According to PET-OMAD-S+D3(BJ) (machine-learned potential), In3GaAl2Sb6 (space group Cm, monoclinic) (under biaxial strain of +1.6% in the (100) plane) has an E(ε) − E(0) of 4.480 meV per atom and a mean biaxial stress (tension positive) of 1.444 GPa.
According to PBE, a 2D sheet of PtS2 (in-plane εxx = εyy = +4.8%) has an E(ε) − E(0) of 54.23 meV per atom and an average in-plane stress σ2D (+ tensile, − compressive) of 4.561 N/m.
At the PET-OMat-S (machine-learned potential) level, MnFeCo2Ni4 (space group Pmm2, orthorhombic) (under +1.5% shear between [010] and [001]) shows an E(ε) − E(0) of 1.019 meV per atom and a shear stress τ of 1.961 GPa.
At the PET-OMAD-S (machine-learned potential) level, TaTi3Si4 (space group Pmmm, orthorhombic) (under biaxial strain of -0.8% in the (001) plane) shows an E(ε) − E(0) of 1.241 meV per atom and a mean biaxial stress (tension positive) of -1.686 GPa.
At the PBE level, α-TiO (-3% equibiaxial strain in (001), other strain components zero) shows an E(ε) − E(0) of 33.23 meV per atom and a mean biaxial stress (tension positive) of -17.53 GPa.
According to rev-vdW-DF2, Nb3MoS8 (space group Pmm2) (-1% uniaxial strain along [001]) has an E(ε) − E(0) of 1.163 meV per atom and a uniaxial tensile stress (negative in compression) of -1.662 GPa.
At the PBE level, BaSrHf2O6 (space group P4/mmm, tetragonal) (+1% uniaxial strain parallel to [001]) shows an E(ε) − E(0) of 1.196 meV per atom and a uniaxial tensile stress (negative in compression) of 2.815 GPa.
At the PBEsol level, YRh2 (space group Fd-3m) (-1.5% biaxial strain in the (001) plane) shows an E(ε) − E(0) of 5.556 meV per atom and a mean biaxial stress (tension positive) of -3.537 GPa.
At the PBE level, rock-salt RbCl (space group Fm-3m) (+3% biaxial strain in the (001) plane, other dimensions held) shows an E(ε) − E(0) of 6.852 meV per atom and a mean biaxial stress (tension positive) of 0.884 GPa.
At the PBEsol level, cubic BaSnO3 (space group Pm-3m, cubic) (+2.4% equibiaxial strain in (110), other strain components zero) shows an E(ε) − E(0) of 16.43 meV per atom and a mean biaxial stress (tension positive) of 7.625 GPa.
According to SevenNet-l3i5 (machine-learned potential), InAl5 (space group C2/m, monoclinic) (+3% uniaxial strain parallel to [001]) has an E(ε) − E(0) of 1.553 meV per atom and a uniaxial tensile stress (negative in compression) of 0.736 GPa.
According to PBEsol, defect chalcopyrite CdGa2Te4 (+0.75% uniaxial strain parallel to [001]) has an E(ε) − E(0) of 0.150 meV per atom and a uniaxial tensile stress (negative in compression) of 0.216 GPa.
According to MACE-MPA-0 (machine-learned potential), MnFe2Si (space group R-3m) (-0.75% biaxial strain in the (11-20) plane) has an E(ε) − E(0) of 1.617 meV per atom and a mean biaxial stress (tension positive) of -3.236 GPa.
At the PET-OMAD-S (machine-learned potential) level, ordered W0.875Mo0.125 (space group C2/m, monoclinic) (under biaxial strain of -2.4% in the (001) plane) shows an E(ε) − E(0) of 27.07 meV per atom and a mean biaxial stress (tension positive) of -11.80 GPa.
At the LDA level, RuFeTe4 (space group P2/m) (+2% uniaxial strain along [010], other dimensions held) shows an E(ε) − E(0) of 5.592 meV per atom and a uniaxial tensile stress (negative in compression) of 4.190 GPa.
According to CHGNet 0.3.0 (machine-learned potential), ordered Zr0.5Ti0.5O2 (space group I-4m2, tetragonal) (+1.5% uniaxial strain parallel to [001]) has an E(ε) − E(0) of 0.641 meV per atom and a uniaxial tensile stress (negative in compression) of 1.049 GPa.
At the PW91 level, GaAl2Sb2As (space group Imm2, orthorhombic) (+1.5% equibiaxial strain in (001), other strain components zero) shows an E(ε) − E(0) of 4.534 meV per atom and a mean biaxial stress (tension positive) of 1.678 GPa.
At the PET-OMAD-S (machine-learned potential) level, AlSn (space group P-6m2, hexagonal) (-4.5% axial strain along [0001] at fixed cross-section) shows an E(ε) − E(0) of 20.94 meV per atom and a uniaxial tensile stress (negative in compression) of -6.493 GPa.
At the PBE level, MgNb2O6 (space group P-42_1m, tetragonal) (+2.25% uniaxial strain parallel to [110]) shows an E(ε) − E(0) of 5.586 meV per atom and a uniaxial tensile stress (negative in compression) of 6.967 GPa.
According to PET-OMat-S (machine-learned potential), InGa4AlSb6 (space group Cm, monoclinic) (+3% equibiaxial strain in (001), other strain components zero) has an E(ε) − E(0) of 16.51 meV per atom and a mean biaxial stress (tension positive) of 2.618 GPa.
At the PBE+rVV10L level, Cd2WMoO8 (space group P2, monoclinic) (-2.4% uniaxial strain parallel to [001]) shows an E(ε) − E(0) of 3.321 meV per atom and a uniaxial tensile stress (negative in compression) of -3.311 GPa.
According to PET-MAD-S 1.6 (machine-learned potential), In3AlP4 (space group Amm2) (+2% uniaxial strain along [010], other dimensions held) has an E(ε) − E(0) of 3.519 meV per atom and a uniaxial tensile stress (negative in compression) of 2.304 GPa.
At the MACE-MPA-0 (machine-learned potential) level, C36 Laves phase NbCo2 (+2.4% uniaxial strain parallel to [1-100]) shows an E(ε) − E(0) of 4.323 meV per atom and a uniaxial tensile stress (negative in compression) of 4.525 GPa.
At the PET-OMAD-S (machine-learned potential) level, InGa2P3 (space group P3m1) (-2.4% biaxial strain in the (11-20) plane) shows an E(ε) − E(0) of 11.63 meV per atom and a mean biaxial stress (tension positive) of -3.614 GPa.
According to PBEsol, rhombohedral Sb (-2% uniaxial strain parallel to [11-20]) has an E(ε) − E(0) of 1.943 meV per atom and a uniaxial tensile stress (negative in compression) of -1.089 GPa.
At the CHGNet 0.3.0 (machine-learned potential) level, ordered Zr0.25Ti0.75N (space group Cmmm, orthorhombic) (+3% uniaxial strain parallel to [100]) shows an E(ε) − E(0) of 4.622 meV per atom and a uniaxial tensile stress (negative in compression) of 4.942 GPa.
At the MACE-MPA-0 (machine-learned potential) level, CaH12O6Br2 (space group P321, trigonal) (+1% uniaxial strain parallel to [0001]) shows an E(ε) − E(0) of 0.088 meV per atom and a uniaxial tensile stress (negative in compression) of 0.246 GPa.
At the GFN1-xTB (tight binding) level, BN (space group P-6m2, hexagonal) (+1% uniaxial strain parallel to [11-20]) shows an E(ε) − E(0) of 2.184 meV per atom and a uniaxial tensile stress (negative in compression) of 7.520 GPa.
At the MACE-MPA-0+D3(BJ) (machine-learned potential) level, ordered Ga0.25Al0.75As (space group Pm, monoclinic) (under +1.5% shear between [001] and [100]) shows an E(ε) − E(0) of 0.435 meV per atom and a shear stress τ of 0.406 GPa.
According to r²SCAN, Ta3VO10 (space group Pm, monoclinic) (-2% uniaxial strain parallel to [100]) has an E(ε) − E(0) of 6.004 meV per atom and a uniaxial tensile stress (negative in compression) of -8.056 GPa.
According to PET-OMAD-S (machine-learned potential), ScAlO3 (space group R32, rhombohedral) (under biaxial strain of +1.5% in the (10-10) plane) has an E(ε) − E(0) of 4.968 meV per atom and a mean biaxial stress (tension positive) of 5.190 GPa.
According to rigid-ion Morse (force field), ordered Ge0.25Si0.75O2 (space group Immm, orthorhombic) (under biaxial strain of +1.5% in the (010) plane) has an E(ε) − E(0) of 6.999 meV per atom and a mean biaxial stress (tension positive) of 8.464 GPa.